DFT results

With DFT (PBEsol), we obtain for ordered Ge0.125Si0.875 (space group #115) (biaxially strained by +1.5% in the (001) plane) a lowest zone-center optical phonon frequency (negative if imaginary) of 102.6 cm^-1, a mean κ_lat (T = 300 K) of 53.73 W/mK, a lattice thermal conductivity κ⊥ (normal to c) at 300 K of 61.00 W/mK, a c-axis κ_lat at 300 K of 39.19 W/mK and an isotopically pure lattice thermal conductivity κ_pure at 300 K, averaged over x, y and z of 58.42 W/mK.
Calculations on LaNiCuZn (space group #160) with BEEF-vdW yield a ΔHf of -0.33 eV/atom.
With HISS, we obtain for SnSi4Ge2C (space group #8) (biaxially strained by -3% in the (001) plane) a theoretical band gap of 0.00 eV.
Calculations on AlGa3S4F4 (space group #156) with r2SCAN+D3(BJ) (remark: without LO-TO splitting) yield a highest Γ-point phonon frequency of 821 cm^-1.
With DFT-LDA, we obtain for ScAlN2 (space group P3m1) (+2% biaxial strain in the (11-20) plane, other dimensions held) a theoretical direct band gap of 2.974 eV.
Calculations on CO2 (space group R-3c) (at 1 GPa) with r2SCAN+D3(BJ) yield a cell parameter along the c axis of 11.78 angstrom, a crystal density of 1.896 g/cm³, a mean NN distance of 1.159 angstrom, a shortest O–neighbor distance in the first coordination shell of 1.159 angstrom and a maximum first-shell O–neighbour separation r_max of 1.160 angstrom. As measured, CO2 (solid, Pa-3) at ambient pressure has a density of 1.56 g/cm³ (solid).
With MS-B86bl, we obtain for LaCuAs (space group #187) a density of states within about 0.2 eV of the Fermi energy of 0.779 states/eV per atom and a mean Fermi velocity ⟨vF⟩ of 2.997 10⁵ m/s.
Calculations on In4Al3As2Sb5 (space group #160) (+2% uniaxial deformation along [0001]) with r2SCAN meta-GGA yield a theoretical band gap of 0.00 eV.
With SOGGA, we obtain for chalcopyrite zinc silicon nitride an elastic modulus C13 of 172.1 GPa, an elastic modulus C33 of 303.3 GPa, an elastic modulus C44 of 169.7 GPa, a Poisson's ratio (Voigt–Reuss–Hill average) of 0.267, an aggregate compressional wave velocity VP of 8.665 km s⁻¹ and a transverse elastic wave velocity in the polycrystal of 4.888 km s⁻¹.
Calculations on Ba2SrRuO6 (space group I4/m) (-0.5% biaxial strain in the (001) plane) with r2SCAN meta-GGA (remark: not the ground state) yield a magnetization M of 0.20 Bohr magnetons per atom.
With r2SCAN+rVV10, we obtain for AgCuHgSiTe4 (space group #82) (remark: doubtful: the gap is so narrow that the bands may be inverted) an electron effective mass of 0.04 m0.
With DFT (PBEsol), we obtain for Sc6TaSbO2 (space group #225) (at the lattice parameters of Sc6TaNbO2) (remark: without LO-TO splitting) a highest Γ-point phonon frequency of 454 cm^-1.
Calculations on Cu4SiP (space group R-3m) with DFT (PBEsol) yield an electrical resistivity at 300 K of 6.8 uOhm cm.
With DFT-LDA, we obtain for Cs3KAuCl3 (space group #123) an aggregate compressional wave velocity VP of 2.616 km s⁻¹, a transverse elastic wave velocity in the polycrystal of 1.344 km s⁻¹ and a Debye temperature from elastic constants of 134.5 K.
With PET-OMAD-S (machine-learned potential), we obtain for Ga2AlSbAs2 (space group Cm) a Debye temperature from elastic constants of 303.5 K.
With HSE06 hybrid DFT, we obtain for NaTlTe2 (space group #166) a theoretical band gap of 0.00 eV.